Calculated properties

According to v2-sregTM, La4PtSe3 in Cmmm (+1% uniaxial strain along [010], other dimensions held) has a density of states within about 0.2 eV of the Fermi level of 0.671 states/eV per atom. At the PBEsol level, CoNiCu₃ in Imm2, no. 44 (shear strain of +1.8% between the [001] and [010] directions) shows a density of states within about 0.2 eV of the Fermi level of 0.989 states/eV per atom, a spin polarisation near the Fermi level of -60.98 %, a largest spin moment on one atom of 1.561 μB, an energy relative to the unstrained cell of 1.203 meV/atom and a shear stress of 1.941 GPa. According to r²SCAN-L, Ti₂CrRuN₄ in P6̄m2, no. 187 has a density of states within about 0.2 eV of the Fermi level of 0.673 states/eV per atom. According to OFR2, Ni₂AgSn₂ in P3m1, no. 156 has a density of states within about 0.2 eV of the Fermi level of 0.353 states/eV per atom. According to MGGAC, rock-salt tantalum(IV) carbide (+1.6% strain along [110], no Poisson relaxation) has a density of states within about 0.2 eV of the Fermi level of 0.298 states/eV per atom and a mean Fermi velocity of 10.08 10⁵ m/s. At the HSE06 level, Mg₄RhNi₂Ag in R3̄m, no. 166 shows a density of states within about 0.2 eV of the Fermi level of 0.409 states/eV per atom. According to optB88-vdW, CsRbIrCl4Br2 in I-4m2 (+1.2% biaxial strain in the (001) plane) (remark: doubtful: the smearing may have much effect on the result) has a density of states within about 0.2 eV of the Fermi level of 1.152 states/eV per atom and a largest spin moment on one atom of 0.000 μB. According to r²SCAN, Ni2CuAl4 in R-3m has a density of states within about 0.2 eV of the Fermi level of 0.456 states/eV per atom. According to r²SCAN+rVV10+SOC, Mg3RuPd2InPb2 in Amm2 has a density of states within about 0.2 eV of the Fermi level of 0.423 states/eV per atom. At the PBEsol level, ordered BaSi₀.₂₅Ge₀.₇₅ in Cm, no. 8 (under uniaxial strain of -0.8% in the [010] direction) shows a density of states within about 0.2 eV of the Fermi level of 0.361 states/eV per atom, an energy relative to the unstrained cell of 0.411 meV/atom and a uniaxial stress, positive in tension of -0.503 GPa. At the HLE17 level, Ge₃Si₆C in R3m, no. 160 (under biaxial strain of +1% in the (0001) plane) shows a density of states within about 0.2 eV of the Fermi level of 0.039 states/eV per atom. At the PBEsol+D3 level, Ga₂NP in Pmma, no. 51 (remark: doubtful: the cells may differ in a second way, such as a distortion that only some of them made, so their differences needn't come from the stated change) shows a density of states within about 0.2 eV of the Fermi level of 0.083 states/eV per atom. According to LDA, VWB₄ in Pmmm, no. 47 has a density of states within about 0.2 eV of the Fermi level of 0.458 states/eV per atom. At the SCAN level, Mg2SnHg2Se5 in R3m shows a density of states within about 0.2 eV of the Fermi level of 0.153 states/eV per atom. At the HSE12s level, Ru₇In₃ in C2/m, no. 12 shows a density of states within about 0.2 eV of the Fermi level of 0.539 states/eV per atom. At the PBEsol level, LaAu₄Al₃ in P4/mmm, no. 123 shows a density of states within about 0.2 eV of the Fermi level of 0.542 states/eV per atom, a shear modulus (Hill average) of 28.69 GPa, a Young's modulus (Hill average) of 78.93 GPa, an elastic constant C11 of 146.7 GPa, an elastic constant C12 of 66.50 GPa and an elastic constant C13 of 91.13 GPa. At the LDA level, CeAu₂Ga₂ in I4/mmm, no. 139 (using the CeAu₂Si₂ cell parameters) (remark: doubtful) shows a density of states within about 0.2 eV of the Fermi level of 1.726 states/eV per atom and a largest spin moment on one atom of 0.444 μB. At the rMS-RPBEl level, Mg₂HfAsO₆ in R3, no. 146 (remark: doubtful: the average over energy may be far from the value at the Fermi level itself, and can even change the other way) shows a density of states within about 0.2 eV of the Fermi level of 0.376 states/eV per atom. According to PBEsol, VFe2Al in Fm-3m has a density of states within about 0.2 eV of the Fermi level of 0.105 states/eV per atom. According to PBEsol, TiCu₂Zn in P4/mmm, no. 123 has a density of states within about 0.2 eV of the Fermi level of 0.792 states/eV per atom and a mean Fermi velocity of 4.340 10⁵ m/s. At the r²SCAN+SOC level, SmSF in P4/nmm, no. 129 (under 16 GPa pressure) shows a density of states within about 0.2 eV of the Fermi level of 0.830 states/eV per atom, a largest spin moment on one atom of 4.901 μB and a largest orbital moment on one atom, in size of 0.467 μB. According to r²SCAN, In₃Ga₂P₂Bi₃ in R3m, no. 160 (using the In₃Ga₂P₂Sb₃ cell parameters) has a density of states within about 0.2 eV of the Fermi level of 0.099 states/eV per atom. According to LDA (VWN), V₃Ag in Pm3̄m, no. 221 (under 5 GPa pressure) has a density of states within about 0.2 eV of the Fermi level of 1.643 states/eV per atom and a mean Fermi velocity of 2.456 10⁵ m/s. At the PBEsol level, MnPt₂Co₃ in C2/m, no. 12 (under uniaxial strain of +1.5% in the [010] direction) shows a density of states within about 0.2 eV of the Fermi level of 1.546 states/eV per atom, a spin polarisation near the Fermi level of -25.65 %, a largest spin moment on one atom of 2.924 μB, an energy relative to the unstrained cell of 1.323 meV/atom and a uniaxial stress, positive in tension of 2.282 GPa.